Calculated properties

hydroxyl-terminated alpha-Al₂O₃(0001) with 5.1 terminal and 5.1 bridging OH groups per square nanometer, surface O atom (bonded to 2 H and Al; donating an H bond to O; 0.3 Å below the adsorbate-free surface's top heavy atom) beside intact adsorbed pyridine, θ = 0.73 nm⁻² by r2SCAN on r2SCAN+rVV10 geometries (remark: a bond of the surface opens) -> Bader charge of O (ground state) -1.35 e, Bader charge of O (with the core hole, counting its charge) -0.99 e
hydroxylated monoclinic HfO₂(1̄11) surface (2.3 terminal OH/nm², 2.3 bridging OH/nm²), O atom (in C3H8AlO2; bonded to H and Al) of the adsorbed product of the step O-AlMe(OiPr)* + H2O → O-Al(OH)(OiPr)* + CH4 (earlier: AlMe2(OiPr) monomer binds at O-H and loses Me as CH4), θ = 0.76 nm⁻² by r2SCAN on r2SCAN+rVV10 geometries (remark: the product may have lower forms) -> Bader charge of O (ground state) -1.47 e, Bader charge of O (with the core hole, counting its charge) -0.81 e, adsorbate's gain of Bader electrons with the core hole (which overstates the charge transfer) 0.12
amorphous SiO₂ surface at a coverage of 4.1 F atoms per nm², O atom (bonded to C and Hf, and to Si of the surface) of intact adsorbed Hf(OMe)4, θ = 0.69 nm⁻² by r2SCAN on r2SCAN+rVV10 geometries (remark: one small patch, and a learned potential made the glass; the surface is metastable, as it has a lower form; at best metastable, as a reacted form is lower) -> Bader charge of O (ground state) -1.36 e, Bader charge of O (with the core hole, counting its charge) -0.79 e, adsorbate's gain of Bader electrons with the core hole (which overstates the charge transfer) 0.14
pristine (1̄11) facet of m-ZrO₂, surface O atom (bonded to Zr, and to Si of the adsorbate; 0.7 Å above the adsorbate-free surface's top heavy atom) beside the adsorbed product of the step SiCl3* → SiCl2* + Cl* (earlier: Si2Cl6 dissociates at its bond to SiCl3; SiCl3 = trichlorosilyl), θ = 0.75 nm⁻² by r2SCAN on r2SCAN+rVV10 geometries (remark: the product may have lower forms) -> Bader charge of O (ground state) -1.48 e, Bader charge of O (with the core hole, counting its charge) -0.85 e